First-principles data

orthorhombic ZnGeN₂, (100) slab, 8.2 Å film
functional: DFT-PBE
calculated energy band gap: 1.2 eV
experiment: ZnGeN2 (Pna21): band gap = 3.4 eV (vapor-liquid-solid grown, photoluminescence)